Calculated properties

Calculations on Cd4HgSe2Te3 (space group R3m) with r²SCAN yield a conduction-band effective mass of 0.05 m0. With r²SCAN, we obtain for Mg4HgSeTe4 (space group I-4) a conduction-band effective mass of 0.20 m0.